Simulation summary

Ru at the Σ5(001) twist GB in fcc Cu, substituting for Cu, 3.13 solute atoms per nm² / PBEsol + Landauer transport (remark: the same calculation in r2SCAN missed its lab check on pure metals' clean boundaries; what a magnetic solute adds depends strongly on the functional; the functionals differ on the solute's moment; may not be converged; its magnetic state is unsure) / specific resistance of one spin channel alone (spin up) 1.23 fΩ m² / specific resistance of one spin channel alone (spin down) 1.23 fΩ m²
Mn at the Σ11 (113)[11̄0] STGB in fcc Rh, substituting for Rh, 2.78 solute atoms per nm² / PBEsol + Landauer transport (remark: the same calculation in r2SCAN missed its lab check on pure metals' clean boundaries; what a magnetic solute adds depends strongly on the functional; may not be converged) / specific resistance of one spin channel alone (spin up) 0.463 fΩ m² / specific resistance of one spin channel alone (spin down) 0.623 fΩ m²
hcp Ru(0001) / 45.6 O atoms nm⁻² / hcp Ru(0001), listed from the bottom up, close-packed rows parallel / PBEsol + Landauer transport (remark: the same calculation in r2SCAN missed its lab check on sharp joins of pure metals; an idealized interface; its magnetic state is unsure; a lower structure may exist) / specific resistance of one spin channel alone (spin up) 6.05 fΩ m² / specific resistance of one spin channel alone (spin down) 6.05 fΩ m²
Σ11 (113) twin boundary in B20 CoSi / r2SCAN + Landauer transport (remark: this method missed its lab check on pure metals' clean boundaries; sensitive to the cell, as the crystal has few channels; may not be converged) / specific resistance of one spin channel alone (spin up) 117 fΩ m² / specific resistance of one spin channel alone (spin down) 81.9 fΩ m²